DFT results

Within rev-vdW-DF2, the reaction Rh(CH2CHCHCH2)(Cp)* → Rh(cyclo[CCHCHCHCH])(CH2CHCHCH2)* + H* on Rh(111) (remark: this method puts whole depositions too far uphill) is found to have a reaction energy (each species adsorbed separately) of -0.86 eV.
Within HSE06-D3(BJ)//r2SCAN+rVV10, the etch step *AlF3 + *O + HF(g) + HF(g) → *AlF3-F + *O-H + HF(g) (HF splitting its H-F bond over AlF3 and O, with a second HF as the proton's relay) on fluorinated α-Al2O3(1-102), with 8.2 terminal F and 8.2 bridging F per nm² (surface unit cell of 1.22 nm²) (remark: not checked against measurements; the surface is metastable, as it has a lower form) is found to have a reaction energy (from the separated reactants to the separated products) of -1.30 eV.
Within rev-vdW-DF2, the transfer of one hydrogen atom from H2O* to the surface, leaving OH*, on Ru(0001) initially covered with 1.9 EtCp groups/nm² (1.59 nm² surface supercell) (remark: not checked against measurements) is found to have a reaction energy (each species adsorbed separately) of -0.55 eV.
Within RPBE//rev-vdW-DF2, the reaction Al(N(CH3)2)(CH3)* → Al(N(CH3)2)* + CH3* on Al-terminated γ-TiAl(110) (remark: this method puts whole depositions too far uphill) is found to have a reaction energy (each species adsorbed separately) of 0.79 eV.
Within r2SCAN+rVV10//rev-vdW-DF2, the elementary step CH3Cl* + * → CH3* + Cl* on tetragonal WSi2(112) with Si termination (remark: not checked against measurements) is found to have a reaction energy (each species adsorbed separately) of -2.71 eV.
Within optB88-vdW//rev-vdW-DF2, CHCHCHCHCH(ads) → CHCHCHCHC(ads) + H(ads) on the W(110) surface (remark: not checked against measurements) is found to have a reaction energy (each species adsorbed separately) of -0.63 eV.
the reaction ScBr2* + H* → ScBr* + HBr* on Al/Sc-terminated Al3Sc(111) was studied in r2SCAN+rVV10//rev-vdW-DF2 (remark: this method puts whole depositions too far uphill), where its reaction energy (each species adsorbed separately) equals 2.92 eV.
Within ωB97M-V//r2SCAN+rVV10, the reaction C5H13O2Si* + H* → C3H8 + C2H6O2Si* at a full inhibitor layer of trimethoxy(propyl)silane (bound by Si(nPr)(OMe)3 + H* → SiC5H13O2* + CH4O; 2.8 per nm²) on amorphous SiO2 with 4.1 OH per 100 Å² of surface (1.45 nm² surface unit cell) (remark: r2SCAN+rVV10 missed its lab check on layers' densities and losses; one patch of a glass that a learned potential made; the slab has a lower form) is found to have a reaction energy (to the adsorbed products) of -0.78 eV, a reaction energy (to the separated products) of -0.55 eV and a desorption energy of the gaseous product of 0.24 eV.